Calculations on the tetragonal V$_4$W$_5$ (100) surface [#139] (9.2 Å film) with r²SCAN yield a net spin moment of 0.48 μB/atom.